Calculated properties

H2 I1 Na1 S1 (space group Pmma) by r2SCAN+rVV10 → electric field gradient Vzz at I -2.73 ×10²¹ V/m², EFG asymmetry parameter η at the I site 0.02, absolute value of eQV_zz/h at the iodine nucleus 45.5 MHz, highest nuclear quadrupole resonance frequency of iodine 13.6 MHz
Ac1 Cu1 N4 Th2 (space group Cmcm) by DFT (r2SCAN) → electric field gradient Vzz at Cu -5.30 ×10²¹ V/m², EFG asymmetry parameter η at the Cu site 0.90, absolute value of eQV_zz/h at the copper nucleus 28.2 MHz, highest nuclear quadrupole resonance frequency of copper 15.9 MHz, electric field gradient Vzz at Ac 16.7 ×10²¹ V/m², EFG asymmetry parameter η at the Ac site 0.62